Formula, Case, Theory, Remark, Quadrupole coupling C_Q of ⁶⁷Zn [MHz]
amorphous indium zinc oxide with an atomic In:Zn ratio of 1:3, "Zn atom (bonded to 4 O; 3.17 Å from the defect) at an O vacancy holding one H (charge +1; as H on metal; the missing O was bonded to 1 In and 3 Zn; nearest metals Zn at 1.7 Å, Zn at 2.2 Å, In at 2.2 Å, Zn at 2.5 Å and Zn at 3.2 Å)", HSE06 on r2SCAN geometries, such values missed their lab check; a learned potential made the glass, 30.2
amorphous In-Ga-Zn oxide (In:Ga:Zn = 1:4:1), "Zn atom (bonded to 4 O at 1.90 to 1.99 Å), defect-free, quenched sample 7", r2SCAN with semicore states, such values missed their lab check; a learned potential made the glass, -17.5